Calculated properties

compound	symmetry	case	theory	remark	result	observed
Al5P4As	R3m	neutral P vacancy (site 1 of 4), 30-atom cell, from the pure elements	GGA-PBE	-	formation energy E_f 4.09 eV	-
orthorhombic Ni2GaBi(010) surface	Pmc21, #26	18.0 Å thick layer	GGA-PBEsol	-	DOS near EF (about ±0.2 eV) 0.426 states/eV per atom	-
WSeS	-	isolated sheet	DFT-LDA	doubtful	ionization energy 5.48 eV	-
monoclinic ordered Hf0.2Zr0.4Ti0.4N	Cm, #8	-	GGA-PBE	-	DOS near EF (about ±0.4 eV) 0.378 states/eV per atom	-
rhombohedral InSe	R3m, #160	-	PBE+D3(BJ)	-	volume per atom 29.0 Å³ per atom	-
trigonal NbWMo(11-20) surface	P3m1, #156	11.2 Å thick layer	GGA-PBE	-	WF 4.49 eV	-
fcc Al(110) surface	-	12.8 Å thick layer	rSCAN	doubtful: it includes the strain energy of another functional's geometry	surface energy σ 1.05 J/m²	Al (fcc, Fm-3m): mean surface energy = 1.14 J/m²
monoclinic In2AlPAs2	Cm, #8	-	HSE06@PBE	-	calculated Eg 1.56 eV	-
Al2NP	R-3m	-	r²SCAN	-	cell parameter a 3.153 Å; lattice constant c 16.44 Å	-
rhombohedral ordered Sn0.5Ge0.25Si0.25	R3m, #160	-	GGA-PBE	-	calculated Eg 0.00 eV	-
trigonal In3AlGa2N6	P31m, #157	-	PBE+D3(BJ)	-	directional harmonic mean hole mass ⟨1/mh*⟩⁻¹ 0.274 mₑ	-
rhombohedral SbGaSe2Te	R3m, #160	isolated sheet, 2L	PBE+D3(BJ)	-	cleavage energy 0.49 J/m²	-
trigonal RuIr(10-10) surface	P-3m1, #164	9.4 Å thick layer	r²SCAN	-	surface energy σ 3.02 J/m²	-
Si2GeSn	P-6m2	neutral Si vacancy (next to 4 Si), 32-atom cell	GGA-PBEsol	-	average outward movement of the atoms coordinating the defect site -0.200 Å; displacement d_max of the most displaced host atom 0.589 Å	-
C49 ZrSi2	-	neutral Zr vacancy (V(Zr)), 30-atom supercell	r²SCAN+D3(BJ)-ATM	-	DOS near EF (about ±0.4 eV) 0.228 states/eV per atom	-
rhombohedral ordered KTa0.75Nb0.25S3	R3m, #160	-	HSE06@PBE	-	calculated Eg 1.07 eV	-
monoclinic ordered Pd3PtGe0.5Si3.5	Pm, #6	-	GGA-PBEsol	-	density 9.109 g cm⁻³; mean distance to the closest neighbouring atom 2.434 Å; cell parameter a 5.584 Å; unit cell dimension b 6.998 Å; lattice constant c 6.055 Å; conventional unit-cell parameter β 90.02 deg	-
ThO2	I4/mmm	F substituting for O, under -2% of biaxial strain in the (001) plane, 1 in 16	SevenNet-l3i5 (machine-learned potential)	-	substitutional energy 0.63 eV	-
MoC	-	slab cut parallel to the (10-10) plane, ~10 Å thick	GGA-PBE	-	calculated Eg 0.00 eV	-
tetragonal YSi2NbO8	I-4, #82	In dopant on a Si site (In(Si)) (site 2 of 2), sublattice concentration 1/4	GGA-PBE	-	lattice constant c 10.57 Å; average nearest-neighbor distance at the 4-coordinate dopant site 2.100 Å; atomic volume change ΔΩ/Ω0 8.060 %	-
tetragonal NaMnSb	P4/nmm, #129	Ni dopant on a Mn site (Ni(Mn)), sublattice concentration 1/8	GGA-PBEsol	-	cell parameter a 4.271 Å; lattice constant c 7.392 Å; average nearest-neighbor distance at the 4-coordinate dopant site 2.591 Å; atomic volume change ΔΩ/Ω0 -2.188 %	-
monoclinic ordered In0.75Ga0.25N(010) surface	Cm, #8	6.9 Å thick layer	GGA-PBEsol	-	calculated minimum direct band gap 0.778 eV	-
monoclinic Sn3SSe5	Cm, #8	isolated sheet, thickness 1 layer	PBE+D3(BJ)	-	ΔEf -0.31 eV/atom	-
monoclinic WMo5(100) surface	C2/m, #12	3.8 Å thick layer	r²SCAN	-	surface energy σ 3.13 J/m²	-